Computed values

compound & space group & method & total-energy difference E − E_P42/mnm [meV per atom] \\
\hline
MgS & R3m & DFT-r2SCAN & -26.21 \\
wurtzite beryllium oxide & - & MS-B86bl & -11.94 \\